At the r²SCAN-D4//PBE0-D3(BJ) level, the gas-phase reaction ZnMeEt → ZnEt + Me (remark: the same calculation in ωB97M-V missed its lab check) shows a bond dissociation enthalpy at 298 K of 280.9 kJ mol⁻¹.
At the optB88-vdW//r²SCAN+rVV10 level, the reaction N-H* + MoOF4 → N-MoOF3* + HF on amorphous Si3N4 with 4.3 NH2 and 4.3 NH per nm² (1.16 nm² cell) (remark: r2SCAN+rVV10 missed its lab check on barriers; an electron probably moves on adsorption; its edge-sharing tetrahedra may be unusually reactive; one patch of a glass that a learned potential made; the slab has a lower form) shows a surface reaction barrier starting from the adsorbed state of 0.79 eV.
At the harmonic transition-state theory on rev-vdW-DF2 level, CCHCH<sub>2</sub>CCCH<sub>2</sub>CHC* dissociation to CCHCH<sub>2</sub>CCCHCHC* + H* at the (211) surface of iridium (remark: this method missed its lab check on barriers) shows a 200 °C forward rate constant, log10(k/s⁻¹) of 8.5, a 300 °C forward rate constant, log10(k/s⁻¹) of 9.4, a 400 °C forward rate constant, log10(k/s⁻¹) of 10.0 and a log10 of the site-normalized backward rate constant in s⁻¹ at unit coverages, 300 °C of 1.9.
According to HSE06 on r²SCAN geometries, an O atom (neighbours Ga at 1.81 Å (which has 3 O), Zn at 1.94 Å (4 O), Zn at 1.95 Å (4 O); 2.88 Å from the defect) at an O vacancy (charge +1; the missing O was bonded to 2 Ga and 1 Zn; nearest metals Ga at 1.7 Å, Ga at 1.8 Å, Zn at 3.3 Å, Ga at 3.9 Å and In at 3.9 Å) in low-density a-InGaZnO<sub>4</sub> (ρ = 5.24 g/cm³) (remark: not checked against measurements; a learned potential made the glass; this form is never the stable one in HSE06) has an isotropic ¹⁷O hyperfine constant a<sub>iso</sub> of -39.6 MHz, a ¹⁷O hyperfine coupling A<sub>xx</sub> (smallest-magnitude principal value) of -29.7 MHz, an intermediate-magnitude principal component of the oxygen-17 hyperfine interaction of -29.9 MHz and a principal ¹⁷O HFCC (largest in magnitude) of -59.2 MHz.
According to HSE06-D3(BJ)//r²SCAN+rVV10, the etch step (*Ge)SiF3 → *GeF + SiF2(g) (SiF2 leaving; once the site has reacted with 2 F2; Ge in place of three of the site's Si neighbours) on Si(100) 2×1 with both atoms of every dimer bearing one F (1.18 nm² cell) (remark: not checked against measurements) has a ΔE<sub>rxn</sub> before desorption of the products of 2.83 eV.
At the transition-state theory on ωB97M-V//r²SCAN+rVV10 level, the reaction CF3COOH → O2CCF3* + H* on OH-terminated amorphous Al<sub>2</sub>O<sub>3</sub> (7.2 OH nm⁻²) (1.11 nm² cell, gas at 10 Pa) (remark: r2SCAN+rVV10 missed its lab check on sticking probabilities; one patch of a glass that a learned potential made; other bonds change too; the product can fall back, so it assumes a further step that takes 1 s; the product is barely a minimum; the slab has a lower form; with estimated vibrations) shows a lg(r<sub>net</sub> / s⁻¹) per site, competing pathways excluded, T = 150 °C of -2.0, a lg(r<sub>net</sub> / s⁻¹) per site, competing pathways excluded, T = 250 °C of -3.5, a lg(r<sub>net</sub> / s⁻¹) per site, competing pathways excluded, T = 350 °C of -5.2 and a lg(r<sub>net</sub> / s⁻¹) per site, competing pathways excluded, T = 450 °C of -6.5.
At the B2GP-PLYP-D3(BJ)//ωB97X-D3(BJ) level, gaseous AlCl3(SMe2) (name: trichloro(dimethyl sulfide)aluminium) (remark: not checked against measurements) shows a first vertical ionization energy of 10.67 eV, an adiabatic ionization energy (AIE) with the cation as a loose complex of fragments of 9.45 eV, an EA (adiabatic, anion made up of loosely associated fragments) of 1.14 eV and a VDE (fragmented anion, loosely held together) of 4.87 eV.
According to PBEsol, vacancy-assisted diffusion of substitutional Hf on Ga sites in β-Ga<sub>2</sub>O<sub>3</sub> in C2/m (path: the lowest for long-range travel along one line, charge -2) (remark: depends on the cell's size; not checked against measurements) has a lowest principal component of the activation elastic dipole tensor, transition state minus the orientation average of the ground state (positive if the crystal expands) of -7.2 eV, an intermediate principal value of the saddle-point elastic dipole tensor relative to the orientation-averaged ground state (positive = expansive) of -0.3 eV and a highest principal value of the activation elastic dipole tensor (saddle point minus orientation-averaged ground state, positive for expansion) of 15.3 eV.
According to RPBE, Sigma-3 (44-5)/(-2-27)[1-10] asymmetric tilt grain boundary in face-centered cubic Rh (remark: the same calculation in r2SCAN missed its lab check) has an E<sub>GB</sub> of 1.130 J/m2.
At the transition-state theory on rev-vdW-DF2//r²SCAN+rVV10 level, the reaction O-H* + Ru(tmm)(CO)3 → O-Ru(CO)3(tmm·H)* (Ru(tmm)(CO)3 = tricarbonyl(trimethylenemethane)ruthenium) at a full inhibitor layer of trimethoxy(propyl)silane (bound by Si(nPr)(OMe)3 + H* → SiC5H13O2* + CH4O; 2.5 per nm²) on OH-terminated amorphous HfO<sub>2</sub> (6.7 OH nm⁻²) (1.19 nm² cell, gas at 10 Pa) (remark: not checked against measurements; from a constrained structure, not a true saddle; one patch of a glass that a learned potential made; the final products' energy is unknown; with estimated vibrations) shows a lg(r<sub>net</sub> / s⁻¹) per site, competing pathways excluded, T = 150 °C of -41.6, a lg(r<sub>net</sub> / s⁻¹) per site, competing pathways excluded, T = 250 °C of -34.0 and a lg(r<sub>net</sub> / s⁻¹) per site, competing pathways excluded, T = 350 °C of -28.8.
According to transition-state theory on r²SCAN+rVV10, one H2O molecule in B- and P-doped silica glass with B:P:Si = 3:2:14 (simulated as Si<sub>28</sub>B<sub>6</sub>P<sub>4</sub>O<sub>75</sub>) (remark: not checked against measurements; the glass is a bond-switching model; uncertain by an order of magnitude or more; a real film may be far more permeable; in some cells a lower path may be missing) has a dilute-gas permeability at 200 °C (log10 of the value in mol/(m s Pa), median of 5 cells) of -16.5, a dilute-gas permeability at 400 °C (log10 of the value in mol/(m s Pa), median of 5 cells) of -16.2 and a dilute-gas permeability at 900 °C (log10 of the value in mol/(m s Pa), median of 5 cells) of -15.8.
At the ωB97M-V//r²SCAN+rVV10 level, atomic N adsorbed on α-cristobalite SiO2(101) with 2.4 OSiMe3 and 2.4 OH per nm² (coverage 0.61 per nm²) (remark: not checked against measurements; one of several forms of this termination; at best metastable, as a reacted form is lower in r2SCAN+rVV10) shows a ΔE<sub>ads</sub> (negative means binding) of -0.13 eV and an energy of adsorption from half an isolated N<sub>2</sub> molecule of 4.88 eV.